Calculated properties

rhombohedral BiSn2SbSe6 (R3, rhombohedral) was studied in WC (remark: doubtful: it includes the strain energy of another functional's geometry), where its alloy formation enthalpy from the R-3 parent compounds SnBiSe3 and SnSbSe3 equals -2.160 meV atom⁻¹.